DFT results

Calculations on monoclinic NiCoFe2B4 in Pm (superlattice, 1/1 stacking) with GGA-PBE yield a density of states within about 0.4 eV of the Fermi level of 0.573 states/eV per atom, a spin polarisation near the Fermi level of -37.57 % and a largest spin moment on one atom of 0.889 μB.
Calculations on monoclinic ordered NiPdSi0.5Ge1.5 in Pm (superlattice, 2/2 stacking) with GGA-PBEsol yield a volume of 14 Å³ per atom.
With MACE-MPA-0 (machine-learned potential), we obtain for trigonal Cu3Pt2Co in P3m1 a bulk modulus of 183 GPa.
Calculations on hexagonal PdNi in P-6m2 (superlattice, 3/3 stacking) with GGA-PBE yield a volume of 13 Å³ per atom.